According to PET-OMat-S (machine-learned potential), GaZn3Pu2 (R-3m, no. 166) has a largest normal-mode wavenumber at the simulation cell's Brillouin-zone center of 215.5 cm-1 and an excess enthalpy over a mechanical mixture of Fd-3m PuZn2 and Fd-3m PuGa2 of -24.04 meV per atom.
According to r2SCAN+D3(BJ)-ATM, Ir4Rh5 (I4/mmm) has an electronic density of states near the Fermi level (within about 0.4 eV) of 1.083 states/eV per atom.